Simulation summary

Ni_6 adsorbed on pristine rutile TiO₂(110), unreacted with the surface by HSE06+D3(BJ)//r²SCAN+rVV10 (remark: the same calculation in r2SCAN+rVV10 missed its lab check; the program warned about an electronic state; depends on the slab's thickness) → ΔE(upright or heaped − flat-lying) -0.56 eV
HfO2 on Si(001), O atom (bonded to 1 Si at 1.63 Å and 1 Hf at 1.98 Å with an angle of 148°; 3.2 Å from the defect's centre; 0.9 Å into the amorphous HfO2 from the interface) at a Si dangling bond (backed by three Si) (charge -1; 0.3 Å into the Si from the interface) in a stack by PBEsol ΔSCF on HSE06 geometries (remark: atoms' shifts narrowly missed their lab check; one small model of the interface) → O 1s chemical shift relative to the same atom in the absence of the defect -0.29 eV, initial-state contribution to the O 1s core-level shift relative to the same atom without the defect -0.23 eV, final-state term of ΔE_B(O 1s) relative to the same atom in the defect-free model -0.06 eV
the third transition state in the aqueous cleavage of the Si-O bond of SiF3-OSi(OH)3 (a cluster model of SiO2) by HF2⁻, 2 further explicit waters, etchant at 1 mol/L, associative path; at this point: H transfer by ωB97M-V/SMD//B3LYP-D4 → Si–O(leaving group) Wiberg bond index 0.44, q_IAO(central Si) 2.00 e, IAO charge on the leaving O -0.94 e
Sr-substituted rocksalt CaO (8 Sr_Ca per 16-f.u. cell), one quasi-random cell, stress-free, space group P1, pseudocubic axes a ≤ b ≤ c by DFT-LDA (remark: not checked against measurements) → lattice constant a 4.897 Å, cell length b 4.898 Å, lattice parameter c 4.898 Å, V/Z 29.38 Å^3, largest absolute difference between a cell angle and 90° 0.1 deg